compound & symmetry & case & method & remark & result \\
\hline
TiCu3 & #59 & - & r2SCAN+SOC & - & DOS within ~0.2 eV of EF 0.617 states/eV per atom \\
MnBaAs & #129 & at a pressure of 4.5 GPa & GGA-PBEsol & - & DOS within ~0.2 eV of EF 0.454 states/eV per atom; spin polarization around the Fermi energy -37.22 %; elastic constant C11 111.3 GPa; elastic constant C12 61.87 GPa; elastic constant C13 25.84 GPa; elastic constant C33 22.82 GPa \\
Rh4AlHf5 & #123 & - & optB88-vdW & - & DOS within ~0.2 eV of EF 0.806 states/eV per atom \\
InAu2Mg & #225 & - & GGA-PBEsol & - & DOS within ~0.2 eV of EF 0.264 states/eV per atom; mean magnitude of the group velocity on the Fermi surface 13.40 10⁵ m/s; Voigt–Reuss–Hill shear modulus 18.71 GPa; Young's modulus E in the Hill approximation 52.91 GPa; elastic constant C11 108.6 GPa; elastic constant C12 99.68 GPa \\
Al3Pd2RhY2La & #38 & uniaxially strained by -1.5% along [001] & WC & - & DOS within ~0.2 eV of EF 0.669 states/eV per atom \\
Al2In2PSb3 & #99 & at the lattice parameters of In2Ga2PSb3 & GGA-PBEsol & - & DOS within ~0.2 eV of EF 0.463 states/eV per atom \\
AlZnLa & #186 & applied [11-20]–[1-100] shear of +3.38% & GGA-PBEsol & doubtful: the average over energy may be far from the value at the Fermi level itself, and can even change the other way & DOS within ~0.2 eV of EF 0.266 states/eV per atom \\
ScPt5Sb & P4/mmm & +3.6% uniaxial strain along [100] & HISS+SOC & - & DOS within ~0.2 eV of EF 0.098 states/eV per atom; energy difference ΔE with respect to the unstrained lattice 11.75 meV atom⁻¹; uniaxial stress (+ tensile, − compressive) 6.418 GPa \\